[r2SCAN+rVV10] VCl4 on hydroxylated α-Al2O3(0001) with 15.3 bridging OH per nm², associative (non-dissociative) adsorption at 0.73 nm⁻² (remark: a bond of the surface opens): minimum V-O distance between adsorbate V and surface O = 1.67 Å, shortest hydrogen bond donated by surface O-H groups, H···Cl distance = 1.99 Å, largest change in V-Cl bond length on adsorption = 0.229 Å